{"formula": "PH3 adsorbed on GaN(10-10), with one OH on each top Ga and one H on each top N", "case": "coverage 1.01 per nm², intact", "xc": "r2SCAN+rVV10", "distortion energy of the surface on adsorption [eV]": 0.02, "deformation energy of the adsorbate [eV]": 0.00, "interaction energy of adsorbate and substrate frozen in their adsorbed geometries [eV]": -0.37, "Ec^nl contribution to E_ads [eV]": -0.16, "ΔZPVE upon adsorption [eV]": 0.05, "highest harmonic vibrational frequency of the adsorbate [cm⁻¹]": 2415}